At the r²SCAN on r²SCAN+rVV10 geometries level, a surface O atom (bonded to H and Zr, and to C of the adsorbate; 0.8 Å above the adsorbate-free surface's top heavy atom) beside intact adsorbed butanal on hydroxylated monoclinic ZrO2(-111), with 4.5 bridging OH per nm² (coverage 0.75 per nm²) (remark: a bond of the surface opens) shows a ground-state q_Bader(O) of -1.23 e and a q_Bader(O) with the core hole (hole charge included) of -0.95 e. According to r²SCAN on r²SCAN+rVV10 geometries, an O atom (in C4MoO4; bonded to C) of reacted Mo(CO)6 (split into C4MoO4 (on Ti), C (on Ti), O (on Ti) and CO (on Ti)) on adsorbate-free Ti (0001) facet (coverage 0.84 per nm²) (remark: other products may be lower; a charge-transfer final state, so the main line may lie higher) has a q_Bader(O) with the core hole (hole charge included) of -0.74 e and a ΔN_Bader of the adsorbate (core-hole state minus ground state, overestimates charge transfer) of 0.88. According to r²SCAN, Rh on Ge's site in rutile GeO2 in P42/mnm (charge -1, atom: O with 2 Ge at 1.84 to 1.85 Å and 1 Rh at 1.99 Å, 2.0 Å from the defect) has an O Bader charge q (ground state) of -1.21 e and a change in O Bader charge relative to the perfect crystal of 0.08 e. According to r²SCAN, Mg on Ti's site next to a vacancy of O in tetragonal SrTiO3 in I4/mcm (charge 0, on the O site with 2 Ti at 1.96 Å and 4 Sr at 2.76 Å) has a q_Bader(O) for one atom 3.4 Å from the defect center of -1.33 e, a mean QTAIM charge q(Ti) of 2 atoms 3.9 Å from the centre of the defect of 2.28 e, a q_Bader(Sr) for one atom 3.9 Å from the defect center of 1.62 e, a q_Bader(Ti) for one atom 4.8 Å from the defect center of 2.29 e and a q_Bader(O) for one atom 4.9 Å from the defect center of -1.26 e. At the r²SCAN on r²SCAN+rVV10 geometries level, a surface O atom (bonded to H and Ti, and to Hf of the adsorbate; 0.5 Å above the adsorbate-free surface's top heavy atom) beside intact adsorbed HfCl4 on TiO2(001) (anatase, hydroxylated, terminal OH at 4.7 nm⁻²) (coverage 0.78 per nm²) (remark: the real surface's full reconstruction is left out) shows a ground-state q_Bader(O) of -1.26 e and a q_Bader(O) with the core hole (hole charge included) of -0.82 e. According to r²SCAN on r²SCAN+rVV10 geometries, a surface O atom (bonded to 2 In, and to Mo of the adsorbate; 0.3 Å above the adsorbate-free surface's top heavy atom) beside intact adsorbed MoF6 on clean In2O3(111) (bixbyite, space group Ia-3) (coverage 0.56 per nm²) (remark: partly dissociated, with a bond stretched by over 18%; at best metastable, as a reacted form is lower; a bond of the surface opens) has a ground-state q_Bader(O) of -1.07 e and a q_Bader(O) with the core hole (hole charge included) of -0.70 e. At the r²SCAN level, an O atom (bonded to 2 Ti at 2.14 to 2.33 Å and 3 Zr at 2.22 to 2.37 Å; 2.4 Å from the defect's centre; 1.5 Å outside the electrode's outer plane that the polarization points towards) at a Ti vacancy (in the electrode's outer plane that the polarization points towards) in a stack of TiN(111)/o-Hf0.5Zr0.5O2/TiN(111) capacitor (remark: one small model of the interface; atoms move off their sites; the stack's own moments are left out) shows a q_Bader(O) in the ground state of -1.44 e. According to r²SCAN, a Ga dopant on a Hf site adjacent to a Ta dopant on a Hf site in ZrHfO4 in Pc (polar orthorhombic phase, Hf and Zr in alternate (001) planes, charge 0) has a q_Bader(O) for one atom 1.1 Å from the defect center of -1.31 e, a q_Bader(O) for one atom 1.5 Å from the defect center of -1.24 e, a q_Bader(O) for one atom 2.4 Å from the defect center of -1.30 e, a q_Bader(O) for one atom 2.5 Å from the defect center of -1.33 e, a q_Bader(O) for one atom 2.8 Å from the defect center of -1.32 e and a mean QTAIM charge q(O) of 3 atoms 2.9 Å from the centre of the defect of -1.31 e. At the r²SCAN level, a Ga dopant on an Al site adjacent to a Si dopant on an Al site in α-Al2O3 (charge +1, atom: O with 1 Si at 1.75 Å, 2 Al at 1.90 to 2.00 Å and 1 Ga at 2.18 Å, 1.8 Å from the defect) shows an O Bader charge q (ground state) of -1.62 e and a change in O Bader charge relative to the perfect crystal of 0.06 e. According to r²SCAN on r²SCAN+rVV10 geometries, an O atom (in C5H7O2; bonded to C, and to 2 Rh of the surface) of the adsorbed product of the step Cu(acac)2 → Cu(acac)* + acac* on adsorbate-free Rh (111) facet (coverage 1.01 per nm²) (remark: the product may have lower forms) has a ground-state q_Bader(O) of -1.02 e, a q_Bader(O) with the core hole (hole charge included) of -0.71 e and a ΔN_Bader of the adsorbate (core-hole state minus ground state, overestimates charge transfer) of 0.82. According to r²SCAN on r²SCAN+rVV10 geometries, an O atom (bonded to S, and to Ru of the surface) of intact adsorbed SOCl2 on Ru(0001) surface with a 1/4 ML p(2×2) oxygen adlayer in hcp hollow sites (coverage 0.99 per nm²) (remark: at best metastable, as a reacted form is lower) has a ground-state q_Bader(O) of -1.21 e, a q_Bader(O) with the core hole (hole charge included) of -0.77 e and a ΔN_Bader of the adsorbate (core-hole state minus ground state, overestimates charge transfer) of 0.72. According to r²SCAN on r²SCAN+rVV10 geometries, an O atom (bonded to Mo, and to Y of the surface) of intact adsorbed MoO2Cl2 on bare bixbyite Y2O3(111) (coverage 0.52 per nm²) (remark: partly dissociated, with a bond stretched by over 18%; at best metastable, as a reacted form is lower; less sure, as electrons probably drifted into a level that the hole pulls down) has a q_Bader(O) with the core hole (hole charge included) of -0.63 e and a ΔN_Bader of the adsorbate (core-hole state minus ground state, overestimates charge transfer) of 0.37. According to r²SCAN on r²SCAN+rVV10 geometries, an O atom (bonded to H and C; donating an H bond to N) of intact adsorbed hexafluoroacetylacetone (enol) on bare GaN(10-10) (coverage 1.01 per nm²) (remark: at best metastable, as a reacted form is lower) has a ground-state q_Bader(O) of -1.23 e, a q_Bader(O) with the core hole (hole charge included) of -0.72 e and a ΔN_Bader of the adsorbate (core-hole state minus ground state, overestimates charge transfer) of 0.34. At the r²SCAN level, an O atom (bonded to 2 Hf at 2.19 to 2.29 Å and 3 Ti at 2.21 to 2.38 Å; 1.4 Å outside the electrode's outer plane) in a stack of amorphous HfO2 capacitor with TiN(111) electrodes and 5.2 excess O atoms per nm² (remark: one small model of the interface; the stack has a lower, rebuilt form) shows a q_Bader(O) in the ground state of -1.42 e. At the r²SCAN on r²SCAN+rVV10 geometries level, a surface O atom (bonded to 2 Sn, and to Ga of the adsorbate; 0.7 Å below the adsorbate-free surface's top heavy atom; one of 2 alike) beside the adsorbed product of the step O-H* + O-GaEt2* → (O)2GaEt* + C2H6 (earlier: GaEt3 binds at O-H and loses Et as C2H6) on hydroxylated rutile SnO2(110), with 4.7 terminal OH and 4.7 bridging OH per nm² (coverage 0.78 per nm²) (remark: the product may have lower forms) shows a ground-state q_Bader(O) of -1.27 e, a q_Bader(O) with the core hole (hole charge included) of -0.79 e and a highest minus lowest initial-state O 1s core-level shift (CLS) among like atoms of 0.06 eV. At the r²SCAN level, Si on La's site next to interstitial H in hexagonal La2O3 in P-3m1 (charge +2, atom: O with 5 La at 2.40 to 2.79 Å, 3.7 Å from the defect) shows an O Bader charge q (ground state) of -1.40 e and a change in O Bader charge relative to the perfect crystal of 0.04 e.